Computed values

When Ni(acac)2 adsorbed on Ni/Si-terminated NiSi(111) precovered with 2.6 Si per nm² (1.54 nm² cell, acac: acetylacetonate) is calculated with rev-vdW-DF2, the net charge of the adsorbed species by Bader analysis is -2.14 e, the work function shift upon adsorption is -1.27 eV and the ω_max of the adsorbate (harmonic) is 3096 1/cm.
When SiHI2 adsorbate on TaSi2(10-12), Si-terminated is calculated with rev-vdW-DF2 (remark: some starts fell apart, so it may be short-lived), the net charge of the adsorbed species by Bader analysis is -0.39 e, the ΔΦ (after minus before adsorption) at one adsorbate per 1.53 nm² is 0.01 eV and the ω_max of the adsorbate (harmonic) is 2074 1/cm.
We ran r2SCAN+rVV10 on MeNH2 adsorbed on α-cristobalite SiO2(101) with 4.9 single silanols per nm² (coverage 0.61 per nm², intact) and found that its net charge of the adsorbed species by Bader partitioning is 0.11 e and its VL shift upon adsorption is -0.39 eV.
We ran rev-vdW-DF2 on Rh(acac) adsorbed on Rh(111) (acac: acetylacetonate) and found that its net charge of the adsorbed species by Bader analysis is 0.08 e, its ΔΦ (after minus before adsorption) at one adsorbate per 1.01 nm² is -1.05 eV and its ω_max of the adsorbate (harmonic) is 3044 1/cm.
When SiHBr2 adsorbate on NbSi2(10-12), Si-terminated is calculated with rev-vdW-DF2 (remark: some starts fell apart, so it may be short-lived), the net charge of the adsorbed species by Bader analysis is -0.55 e, the ΔΦ (after minus before adsorption) at one adsorbate per 1.53 nm² is 0.18 eV and the ω_max of the adsorbate (harmonic) is 1442 1/cm.
We ran r2SCAN+rVV10 on C2H2/fluorinated m-HfO2(-111) (18.3 F nm⁻²) (coverage 0.76 per nm², intact) (remark: the surface is metastable, as it has a lower form; some Bader basins are ill defined) and found that its net charge of the adsorbed species by Bader partitioning is 0.05 e.
When GeH4 adsorbed on AlN(0001) with NH2 on 3/4 of the top Al atoms and NH3 on the remaining 1/4 (coverage 1.00 per nm², intact) is calculated with r2SCAN+rVV10 (remark: the slab has an unscreened polarization field), the net charge of the adsorbed species by Bader partitioning is 0.00 e and the VL shift upon adsorption is 0.08 eV.
We ran r2SCAN+rVV10 on MeSO3H adsorbed on W(110), with half a layer of O in threefold hollows (2×1) (coverage 0.88 per nm², intact) (remark: at best metastable, as a reacted form is lower in r2SCAN+rVV10) and found that its net charge of the adsorbed species by Bader partitioning is 0.01 e and its Δφ upon adsorption is -0.32 eV.
When SiI2 adsorbed on Co/Si-terminated CoSi(100) precovered with 7.7 O per nm² (1.17 nm² cell) is calculated with rev-vdW-DF2 (remark: the surface itself rearranges; the layer rearranges into a higher form than its reference, and a lower one may exist; the layer has a lower arrangement that the search missed), the net charge of the adsorbed species by Bader analysis is 0.20 e, the work function shift upon adsorption is -0.41 eV and the ω_max of the adsorbate (harmonic) is 336 1/cm.
When CH3C(CH)(CH3)NH2 adsorbed on Mo(110) is calculated with rev-vdW-DF2, the net charge of the adsorbed species by Bader analysis is -0.73 e, the ΔΦ (after minus before adsorption) at one adsorbate per 1.12 nm² is -0.92 eV and the ω_max of the adsorbate (harmonic) is 3399 1/cm.
We ran r2SCAN+rVV10 on SiMe3(OH) adsorbed on hydroxylated α-Al2O3(0001), with 15.3 bridging OH per nm² (coverage 0.73 per nm², intact) and found that its net charge of the adsorbed species by Bader partitioning is -0.04 e and its VL shift upon adsorption is 0.17 eV.
When 2,2,6,6-tetramethyl-3,5-heptanedione (enol) adsorbed on bare Cu(111) (coverage 0.67 per nm², intact) is calculated with r2SCAN+rVV10, the net charge of the adsorbed species by Bader partitioning is -0.08 e and the Δφ upon adsorption is -1.08 eV.
We ran rev-vdW-DF2 on Al(CH3)Cl adsorbed on θ-CuAl2(001) with Al termination and found that its net charge of the adsorbed species by Bader analysis is 0.06 e, its ΔΦ (after minus before adsorption) at one adsorbate per 1.46 nm² is 0.19 eV and its ω_max of the adsorbate (harmonic) is 3012 1/cm.
When the Ir(2,4-pentanedionate)2 surface species on (111)-oriented iridium (acac: acetylacetonate) is calculated with rev-vdW-DF2, the net charge of the adsorbed species by Bader analysis is 0.24 e, the ΔΦ (after minus before adsorption) at one adsorbate per 1.61 nm² is -1.54 eV and the ω_max of the adsorbate (harmonic) is 3046 1/cm.
We ran r2SCAN+rVV10 on GeH4 adsorbed on bare anatase TiO2(101) (coverage 0.86 per nm², intact) and found that its net charge of the adsorbed species by Bader partitioning is 0.04 e and its VL shift upon adsorption is -0.27 eV.
When CHC(ads) on Ru(0001) is calculated with rev-vdW-DF2, the net charge of the adsorbed species by Bader analysis is -0.78 e, the ΔΦ (after minus before adsorption) at one adsorbate per 1.02 nm² is -0.19 eV and the ω_max of the adsorbate (harmonic) is 3048 1/cm.
We ran rev-vdW-DF2 on SiCl2N(C(CH3)(NCH3))(CH3) adsorbed on Sc/Si-terminated ScSi(010) (axes c < a < b) and found that its net charge of the adsorbed species by Bader analysis is -1.11 e, its ΔΦ (after minus before adsorption) at one adsorbate per 1.16 nm² is 0.23 eV and its ω_max of the adsorbate (harmonic) is 3062 1/cm.
We ran r2SCAN+rVV10 on HCOOH adsorbed on bare bixbyite Y2O3(111) (coverage 0.52 per nm², intact) (remark: at best metastable, as a reacted form is lower in r2SCAN+rVV10) and found that its net charge of the adsorbed species by Bader partitioning is -0.28 e and its VL shift upon adsorption is 0.18 eV.
We ran rev-vdW-DF2 on adsorbed Ta(HCl)(NH2)Cl2 on ε-TaN(10-11) (N termination) (remark: some starts fell apart, so it may be short-lived) and found that its net charge of the adsorbed species by Bader analysis is -0.52 e, its ΔΦ (after minus before adsorption) at one adsorbate per 1.12 nm² is -0.48 eV and its ω_max of the adsorbate (harmonic) is 3422 1/cm.
We ran rev-vdW-DF2 on SiBr2I adsorbed on the silicon-terminated (021) face of the C49 polymorph of TiSi2 (a axis shortest, b axis longest) (remark: the surface itself rearranges; a bond is so stretched that an adsorbate may be little more than its pieces; some starts fell apart, so it may be short-lived) and found that its net charge of the adsorbed species by Bader analysis is -0.87 e, its ΔΦ (after minus before adsorption) at one adsorbate per 1.36 nm² is -0.24 eV and its ω_max of the adsorbate (harmonic) is 413 1/cm.
When SiCl4 on Si0.5Ge0.5(100) with Si–OH and Ge–H on every dimer, arranged on alternate sides of the row (coverage 0.82 per nm², intact) is calculated with r2SCAN+rVV10 (remark: one random arrangement of the alloy), the net charge of the adsorbed species by Bader partitioning is 0.00 e and the VL shift upon adsorption is -0.04 eV.
When Co(iPr-amd)2 adsorbed on Si-terminated CoSi2(111) precovered with 16.1 Si per nm² (1.49 nm² cell, iPr-amd: N,N'-diisopropylacetamidinate) is calculated with rev-vdW-DF2, the net charge of the adsorbed species by Bader analysis is 0.14 e, the work function shift upon adsorption is -1.46 eV and the ω_max of the adsorbate (harmonic) is 3073 1/cm.
When HCO adsorbed on the Mo/N-terminated (001) surface of β-Mo2N is calculated with rev-vdW-DF2, the net charge of the adsorbed species by Bader analysis is -1.10 e, the ΔΦ (after minus before adsorption) at one adsorbate per 1.08 nm² is 0.10 eV and the ω_max of the adsorbate (harmonic) is 2830 1/cm.
When MeNH2 adsorbed on Si(100)-(2×1), with one OH and one H on each dimer, and every OH on the same side of the row (coverage 0.85 per nm², intact) is calculated with r2SCAN+rVV10, the net charge of the adsorbed species by Bader partitioning is 0.07 e and the VL shift upon adsorption is -0.12 eV.